Calculated properties

baddeleyite-type hafnium oxide, complex formed by a Nb atom occupying a Hf lattice site and an O vacancy / r²SCAN / transition level above valence band (+3/+2) 2.29 eV / transition level above valence band (+2/+1) 2.77 eV / transition level above valence band (+1/0) 3.20 eV / transition level above valence band (0/-1) 3.86 eV / transition level above valence band (-1/-2) 4.50 eV / transition level above valence band (-2/-3) 4.65 eV
ordered Ba0.5Sr0.5AgTeF in P4mm, Ag vacancy / HSE / transition level above valence band (0/-1) 0.07 eV / transition level below conduction band (0/-1) 2.22 eV
ZnSeS (S content 63.6%) in F-43m, random mixed crystal / r²SCAN / mean nearest neighbour distances (Zn–Se) 2.43 Å / mean nearest neighbour distances (Zn–S) 2.34 Å
BaP4Te2 in Pnma, Ge on P's site, site 4c at 0.38 0.25 0.12 / r²SCAN+rVV10 with HSE06 band edges / zero phonon line (electron capture at charge 0) 1.37 eV / relaxation energy (electron capture at charge 0) 0.25 eV / mean phonon energy (electron capture at charge 0) 16 meV / lower bound on the Huang Rhys factor (electron capture at charge 0) 16.0 / classical barrier to nonradiative capture (electron capture at charge 0) 1.27 eV / emission peak if radiative (electron capture at charge 0) 1.12 eV
CuAl3P2Se2 in P-4m2, Si atom occupying an Al lattice site, 1d site at (0, 0, 0.5), at the chemical potential limit giving the lowest defect formation energy / r²SCAN with HSE06 band edges (remark: further charges may be stable) / formation energy with Fermi level at valence band top (charge +1) -0.20 eV / formation energy with Fermi level at valence band top (charge -1) 3.42 eV
PtTeSe4 in C2/m / r²SCAN+rVV10 / nearest neighbours (Pt–Se) 2.53 Å / nearest neighbours (Te–Se) 2.79 Å
sillenite Bi12GeO20, Cl atom occupying an O lattice site, Wyckoff 8c, x = 0.3, y = 0.3, z = 0.3, in the chemical potential limit that most favors the defect / r²SCAN with HSE06 band edges (remark: further charges may be stable) / formation energy with Fermi level in mid gap 0.98 eV
Sr6Pt(CN2)2N3 in P21212, (010) face, N-terminated, with C, N and Sr beneath, from the bulk band edges / HSE / ionization energy 3.30 eV
lanthanum tantalate in Cmc21, (010) face, O-terminated, with La beneath / r²SCAN / surface energy 0.80 J/m²
Y2MgVO6 in P21/c, (001) face, terminated by 2 O, with MgV beneath, from the bulk band edges / r²SCAN+U / ionization energy 4.98 eV
kiddcreekite Cu6SnWS8, Sm atom occupying a Cu lattice site / HSE (remark: further charges may be stable; 4f levels left out) / transition level above valence band (+2/+1) 0.66 eV / transition level below conduction band (+2/+1) 0.94 eV / transition level above valence band (+1/0) 1.22 eV / transition level below conduction band (+1/0) 0.39 eV
barium tetratitanate in Pmmn, Cl atom occupying an O lattice site, on the 4e position, fractional coordinates 0.25, 0.6, 0.94 / r²SCAN with HSE06 band edges (remark: further charges may be stable) / zero phonon line (hole capture at charge 0) 3.83 eV / relaxation energy (hole capture at charge 0) 0.73 eV / mean phonon energy (hole capture at charge 0) 83 meV / lower bound on the Huang Rhys factor (hole capture at charge 0) 8.8 / classical barrier to nonradiative capture (hole capture at charge 0) 3.28 eV / emission peak if radiative (hole capture at charge 0) 3.10 eV